Computed values

Ni4TaNb3Sb4O24 [P2] (gap: HSE06, wavelength: 193, period: 100, width: 30, height: 150) was studied in Meep, on r2SCAN+U with the gap of HSE06, where its wire grid's extinction ratio at 193 nm equals 53.5 dB and its wire grid's transmittance at 193 nm equals 28 %.